Calculated properties

crystal	space group	system	functional	remark	result
MoSi$_2$	I4/mmm, No. 139	suspended 0.63 nm diameter [001]-oriented nanowire, 18 atoms per repeat, as Mo6Si12	PBEsol + non-self-consistent spin-orbit coupling on rescaled r²SCAN geometries	-	DOS at E$_F$ 0.877 states/(eV atom)
acid hydrolysis of the Sn–O bond in the SnO$_2$ cluster model Sn(OH)$_3$-OSn(OH)$_3$ by aqueous H$_3$O⁺	-	3 further explicit waters, etchant at 1 mol/L, hydrolysis	r²SCAN-D4/SMD//B3LYP-D4	this method missed its lab check; includes the metal's uptake of water; the metal may hold too few waters; forms with a further bridge, which can be much lower, were left out	ΔG(separated reactants → reactant complex) at 25 °C -86.2 kJ/mol; Gibbs free energy of activation for Sn–O bond cleavage at 25 °C relative to the separated reactants -39.3 kJ/mol; ΔG(separated reactants → product complex) at 25 °C -73.2 kJ/mol
bare MgO(100) surface	-	reaction Mg* + In(CH3)3(g) → [1 In in Mg's place, with 1 CH3 adsorbed]* + Mg(CH3)2(g) at a top Mg atom (originally bonded to 5 O), 1.41 nm² cell	RPBE//r²SCAN+rVV10	not checked against measurements	ΔE$_{conv}$ 2.50 eV
4H-SiC	-	Si-site Cu (Cu$_\text{Si}$), on the hexagonal site of Si, net spin 2 μB at charge -1 and 1 μB at charge -2	HISS	such values missed their lab check	E$_{rel}$ (q = -1, from the q = -2 geometry) 0.30 eV; HR factor, q = -1, starting at the q = -2 geometry 4.7; effective mode energy in charge state -1, one-dimensional -1/-2 configuration coordinate 54 meV; E$_{rel}$ (q = -2, from the q = -1 geometry) 0.31 eV; HR factor, q = -2, starting at the q = -1 geometry 4.7; effective mode energy in charge state -2, one-dimensional -1/-2 configuration coordinate 55 meV